compound  space group  system  method  remark  surface energy [J/m^2]
La2AgIn3  P3m1  (11-20)-oriented surface, 9.8 Å film  HSE06  doubtful: it includes the strain energy of another functional's geometry  1.03
Ag4Al3  R3m  (11-20)-oriented surface, 4.4 Å film  SCAN+rVV10  doubtful: it includes the strain energy of another functional's geometry  1.28
V8Cr  I4/mmm  (100)-oriented surface, 17.7 Å film  HSE06  doubtful: it includes the strain energy of another functional's geometry  2.45
SrLa5Ag6  Cmmm  (100)-oriented surface, 8.0 Å film  WC  doubtful: it includes the strain energy of another functional's geometry  0.95